tetragonal SrAgTeCl [P4/nmm] by r²SCAN => E_form -1.59 eV/atom
Ca2CrO3I [P4/nmm] by r2SCAN+rVV10 => E_form -2.72 eV/atom
orthorhombic Fr3KBr4 [Cmmm] by rSCAN (remark: doubtful: it includes the strain energy of another functional's geometry) => E_form -1.97 eV/atom
monoclinic Ca2RuPtO6 [C2/m] by WC (remark: doubtful: it includes the strain energy of another functional's geometry) => E_form -1.77 eV/atom
rhombohedral ScAuSe2 [R-3m] by GGA-PBEsol => E_form -0.82 eV/atom
PdAg3Au3In5 [P3m1] by HSE => E_form -0.11 eV/atom
Ti4Fe [I4/m] by GGA-PBEsol => E_form -0.17 eV/atom
Hf3V2C4N [R3m] by GGA-PBEsol => E_form -0.90 eV/atom
monoclinic Zn2P2O7 [P21/c] by SCAN (remark: doubtful: it includes the strain energy of another functional's geometry) => E_form -2.25 eV/atom [observed: Zn2P2O7 (C2/c): formation enthalpy -600 kcal/mol, or -2.365 eV/atom (single crystal, 298.15 K)]
trigonal Ni5CuIn9 [P31m] by HSE => E_form -0.23 eV/atom
rhombohedral MgZr2Pt4Zn [R-3m] by r²SCAN => E_form -0.97 eV/atom
monoclinic Ba5BiAsO2 [Cm] by SevenNet-0+D3(BJ) (machine-learned potential) => E_form -1.73 eV/atom
rhombohedral DyInCu3Au [R3m] by GAM (remark: doubtful: it includes the strain energy of another functional's geometry) => E_form -0.18 eV/atom
tetragonal Hf2ZrCo3 [P4/mmm] by r²SCAN (remark: doubtful) => E_form -0.40 eV/atom
trigonal Mg6SSeTe4 [P3m1] by r²SCAN => E_form -1.19 eV/atom
SnGeSi8 [Imm2] by HSE => E_form 0.06 eV/atom
rhombohedral Mg4HgS5 [R-3m] by GGA-PBEsol => E_form -1.17 eV/atom
tetragonal Zr6WPd [I4/mmm] by GGA-PBEsol => E_form -0.12 eV/atom
RuNi3Co2 [P3m1] by GGA-PBEsol => E_form 0.10 eV/atom
triclinic C16H22Br6F2N2Pb [P-1] by LDA => E_form -0.37 eV/atom
triclinic C4H10Te [P1] by rVV10 => E_form -0.13 eV/atom
tetragonal Hf5Fe4Ga [P4/mmm] by MACE-MPA-0 (machine-learned potential) => E_form -0.32 eV/atom
rhombohedral Au2NbSe [R-3m] by GGA-PBEsol => E_form 0.28 eV/atom
Ti5Ir3 [Im-3m] by r²SCAN => E_form -0.80 eV/atom
Ba3ZnAlSn2 [Imm2] by r2SCAN+D3(BJ)-ATM+SOC => E_form -0.62 eV/atom
tetragonal CaPt2Al [P4/mmm] by HSE (remark: doubtful: it includes the strain energy of another functional's geometry) => E_form -1.02 eV/atom
trigonal Mg3Zn3S2Se4 [P3m1] by HSE => E_form -1.18 eV/atom
BaRh3Sn2 [P6/mmm] by r²SCAN => E_form -0.59 eV/atom
orthorhombic Mn2Hg5Ga [Pbam] by HSE (remark: not the ground state) => E_form 0.04 eV/atom
PtNi2Ge4 [R-3m] by HSE => E_form -0.33 eV/atom
tetragonal BaFeO2H [P4/mmm] by GGA-PBEsol => E_form -1.58 eV/atom
Al5N3PAs [R3m] by r²SCAN => E_form -0.87 eV/atom